Calculated properties

DFT (LDA) run on Ti5Cu3 (P4/mmm), neutral V_Ti defect (site 3 of 3), supercell of 32 atoms finished: density of states within about 0.4 eV of the Fermi level = 1.120 states/eV per atom
r2SCAN+D3(BJ)-ATM run on AgCu7 (P2/m), Cd_Cu defect (site 5 of 5), 1/28 substitution (remark: doubtful: it includes the strain energy of another functional's geometry) finished: substitution energy = 0.2 eV
PBEsol+DMFT run on CuO2Br (R-3m) finished: calculated band gap = 0.0 eV
DFT (r2SCAN) run on Cd4ZrTiO8 (P222_1) finished: mean electron mass = 0.39 electron masses